Computed values

We ran r2SCAN+rVV10 on Sc2SiI2 in R-3m and found that its enthalpy of formation is -1.16 eV/atom. When Nb3Rh in Pm-3n is calculated with GGA-PBE, the enthalpy of formation is -0.28 eV/atom. When cubic PtSbS in P2₁3 is calculated with r2SCAN+rVV10, the enthalpy of formation is -0.47 eV/atom. When tetragonal ThSn₃N in P4/nmm (NSP calculation) is calculated with r²SCAN, the enthalpy of formation is -0.70 eV/atom. When tetragonal MgNiSi in P4/nmm is calculated with r²SCAN, the enthalpy of formation is -0.39 eV/atom. When rhombohedral BiSb (bismuth antimonide) in R3m is calculated with r2SCAN+rVV10, the enthalpy of formation is -0.01 eV/atom. We ran r²SCAN on monoclinic Nb₂SnSb₃ in Cm and found that its enthalpy of formation is -0.24 eV/atom. When tetragonal Be₂TeSe in P4̄m2 is calculated with HSE06+D3, the enthalpy of formation is -0.65 eV/atom.